Calculated properties

We ran r²SCAN on NaSr2YF8 (space group I-4m2, #119) and found that its E_above_hull is 21 meV atom⁻¹, its energy of cohesion is 5.42 eV/atom and its theoretical density is 4.12 g cm⁻³.
When BaBi2F12 (space group P-1, #2) is calculated with r2SCAN+rVV10, the modulus of rigidity (G) is 17.3 GPa, the elastic modulus is 43.4 GPa, the Poisson ratio is 0.25, the theoretical density is 6.05 g cm⁻³, the bulk modulus −V(∂P/∂V) is 29.0 GPa and the Ranganathan–Ostoja-Starzewski anisotropy index is 0.51.
When Li3LaAs2 (space group P-3m1) is calculated with r²SCAN, the Pugh ratio (K/G) is 1.27, the longitudinal speed of sound is 4.98 km/s, the transverse elastic wave velocity v_t is 3.08 km/s, the average speed of sound is 3.40 km/s, the characteristic Debye temperature Θ is 377 K and the lower limit of lattice thermal conductivity is 0.86 W/(m K).
We ran r²SCAN on HfMnRuAl (space group F-43m) and found that its atomic volume is 16 Å³/atom.